First-principles data

HSE06@PBE run on SnBiSbTe4 (C2/m, No. 12), two-dimensional crystal, N = 2 layers finished: calculated minimum direct band gap = 0.721 eV
PBE run on ThCr2Si2-type BaRu2As2, neutral interstitial Ba (Ba_{i}), 25-atom supercell finished: density of states within about 0.4 eV of the Fermi energy = 0.381 states/eV per atom
PBE run on zinc-blende BP (F-43m), (110) surface, 6.4 Å film finished: ionization potential (IP) = 5.77 eV
PBE+D3(BJ) run on Ba2CuO2Te (P4/mmm, No. 123), neutral Te vacancy (VTe), 24-atom supercell finished: density of states within about 0.4 eV of the Fermi energy = 0.174 states/eV per atom
PBE+SOC run on Ga3P2As (Imm2, No. 44) finished: calculated E_gap = 1.39 eV
PBE run on ordered WSe1.5Te0.5 (C2/m, No. 12), two-dimensional crystal, layer number N = 1 finished: harmonic average of the effective mass of holes over crystal directions = 0.440 m_0
r2SCAN run on InN (indium nitride), (11-20) surface plane, thickness t = 7.1 Å finished: surface energy = 1.50 J/m²
MEAM (force field) run on Ag (silver), (111) surface plane, thickness t = 12.0 Å finished: surface energy = 0.83 J/m² [experiment: Ag (Fm-3m): mean surface energy 1.1 J/m² (at the melting point)]
PBE run on PtCoO2 delafossite finished: formation energy from the elements = -0.86 eV atom⁻¹
SevenNet-0 (machine-learned potential) run on KMgZn3AsO3 (Amm2, No. 38) finished: formation energy from the elements = -1.15 eV atom⁻¹
PBE run on Nb2GeS(010) slab (Imm2, No. 44), thickness t = 5.2 Å finished: density of states within about 0.2 eV of the Fermi energy = 0.748 states/eV per atom
r2SCAN run on ordered Cd0.25Zn0.75O (P3m1, No. 156), N substitutional on O (NO) (site 1 of 4), doped with 25% nitrogen (remark: doubtful) finished: total spin moment ms of the cell = 0.350 μ_B, largest on-site spin moment = 0.254 μ_B
PBEsol run on C14 NbFe2, Hf substitutional on Nb (HfNb), doped with 25% hafnium (remark: doubtful) finished: unit-cell edge length a = 4.718 angstrom, lattice constant c = 7.790 angstrom, average of the 16 shortest interatomic distances from the doping site = 2.814 angstrom, relative change in volume per atom = 1.521 %
r2SCAN run on A-type yttrium oxide, Al substitutional on Y (AlY), 1 out of 18 finished: substitutional energy = 1.94 eV
PBE run on VW2Si6 (Immm), (010) surface, 7.8 Å film finished: E_vac − EF = 4.42 eV
HSE06 run on ordered Sn0.5Ge0.5Sb2Se2Te2 (Cm, No. 8), two-dimensional crystal, layer number N = 1 (remark: doubtful: the step to a band edge, which was taken from another method's bands, may not hold here) finished: calculated minimum direct band gap = 0.414 eV
PBEsol run on PtAgCuZn, film, in (110) orientation,, thickness: approx. 9 Å, indexing: ordered cell, substitution: Pd for outermost Ag finished: mean NN distance = 2.590 angstrom, vertical height h between the lowest and highest atoms = 6.928 angstrom, separation between a replacement atom and the closest atom in the rest of the thin film = 2.588 angstrom
PBE run on B1 aluminum nitride(001) slab, thickness t = 8.1 Å finished: CBM depth below vacuum = 1.60 eV [experiment: AlN (phase not stated): electron affinity 1.9 eV (clean surface, approximate)]
SevenNet-l3i5 (machine-learned potential) run on ordered Sn0.5Ge0.125Si0.375 (Pm, No. 6) finished: Hill-averaged shear modulus GH = 22.24 GPa, E_VRH = 59.30 GPa, Poisson's ratio (Voigt–Reuss–Hill average) = 0.333, empirically estimated Vickers hardness = 3.358 GPa
WC run on hcp cadmium finished: density of states within about 0.4 eV of the Fermi energy = 0.271 states/eV per atom
PBEsol run on Ni2GeSi (Pmc21), (010) surface, 5.6 Å film finished: surface energy = 2.22 J/m²
PBE run on LiC (Immm, No. 71), Al substitutional on C (AlC), -1.5% biaxial strain in the (100) plane, 1/16 doping finished: unit-cell edge length a = 3.777 angstrom, lattice constant b = 4.757 angstrom, lattice constant c = 5.286 angstrom, average distance from the impurity site to its closest neighbour = 1.836 angstrom, relative change in volume per atom = 3.315 %
LDA run on Hf3TaNb2N6 (P3m1), S substituting for N (site 1 of 6), 16.7% S finished: density of states within about 0.4 eV of the Fermi energy = 0.323 states/eV per atom
PBEsol run on ordered AlTa0.5Nb0.5O4 (P2, No. 3) (remark: doubtful: it includes the strain energy of another functional's geometry) finished: formation energy from the elements = -2.98 eV atom⁻¹